Computed values

## O interstitial in amorphous In-Ga-O (In:Ga = 2:1), peroxide dumbbell when relaxed at charge 0, O–Ga 1.96/2.23 Å at one end, O–Ga 1.96 Å and O–In 2.28 Å at the other
hybrid DFT (HSE06) results
remark: a learned potential made the glass; not checked against measurements, and a related check on crystals missed; a single hole may be bound too weakly; one site in one model
(0/−1) CTL below the CBM: 0.47 eV
(−1/−2) CTL below the CBM: 1.00 eV
(0/−1) CTL above the VBM: 1.96 eV
(−1/−2) CTL above the VBM: 1.44 eV